Calculated properties

Rb2PdH6 (Fm-3m) was studied in LDA (remark: without LO-TO splitting), where its highest optical phonon frequency at Γ equals 1975 cm^-1.
Within LDA, GaPtV (F-43m, cubic) (constrained to the NbPtGa lattice) is found to have a calculated smallest direct gap of 0.254 eV.
LaCsS2 (R3m, rhombohedral) was studied in vdW-DF3-opt1, where its average volume per atom equals 32 Å³/atom.
Within PBE0-1/3, AsPO2F6 (P-1) (at 4 GPa) is found to have a calculated band gap of 9.1 eV.
Within mBEEF, WYO4 (Cmmm, orthorhombic) (constrained to the ScWO4 lattice) is found to have a near-Fermi-level density of states (DOS, window half-width ≈ 0.2 eV) of 0.256 states/eV per atom.
Within r²SCAN+D3(BJ)-ATM, SnCu2Rh (C2/m, monoclinic) is found to have a calculated band gap of 0.0 eV.
Within GGA-PBEsol, NaB2NbO6 (R-3, rhombohedral) is found to have a C33 of 65.03 GPa, a C44 of 14.45 GPa and a Poisson's ratio (Voigt–Reuss–Hill average) of 0.228.
CaCo2SiSn (I4mm, tetragonal) was studied in MACE-MPA-0 (machine-learned potential) (remark: without LO-TO splitting), where its highest optical phonon frequency at Γ equals 329 cm^-1.
Within r²SCAN, AlTa5 (Cmmm, orthorhombic) is found to have a near-Fermi-level density of states (DOS, window half-width ≈ 0.2 eV) of 0.931 states/eV per atom, a directionally averaged bare plasma frequency of 4.409 eV and a direction-averaged resistivity scaling figure of merit (ρ_0λ) of 10.33 10⁻¹⁶ Ω m².
Within optB86b-vdW, GaAl4AsSb4 (R3m) (+3% biaxial strain in the (0001) plane) is found to have a calculated band gap of 0.0 eV.
Within MS-PBEl, Al6TaV (P4/mmm, tetragonal) is found to have an average volume per atom of 15 Å³/atom.
Within HSE, Pb3Mg2S3Se2 (R-3m, rhombohedral) (under biaxial strain of -1% in the (10-10) plane) (remark: without LO-TO splitting) is found to have a highest optical phonon frequency at Γ of 307 cm^-1.
C11b PdTi2 (under biaxial strain of -3% in the (100) plane) was studied in PET-OMat-S (machine-learned potential), where its total energy per atom referenced to zero strain equals 14.40 meV per atom and its average in-plane normal stress (+ tensile, − compressive) equals -4.653 GPa.
Within N12, RbCN (Pmmn) is found to have an average volume per atom of 27 Å³/atom.
Within GGA-PBEsol, PtAlS2 (R-3m, rhombohedral) is found to have a Debye characteristic temperature from elastic data of 285.7 K.
Within LDA, Cd2SPo (I-42d) is found to have a C44 of 20.51 GPa, a Poisson's ratio (Voigt–Reuss–Hill average) of 0.393, a speed of sound (longitudinal, polycrystalline) of 3.371 km/s, a transverse elastic wave velocity in the polycrystal of 1.413 km/s and a Debye characteristic temperature from elastic data of 155.0 K.